Task: estimate the PET-OMat-S+D3(BJ) (machine-learned potential) result for a 2D sheet of ordered Al0.75Ga0.25Te.
Answer: mixing enthalpy ΔH_mix with respect to AlTe and GaTe in the same 2D structure -10.52 meV atom⁻¹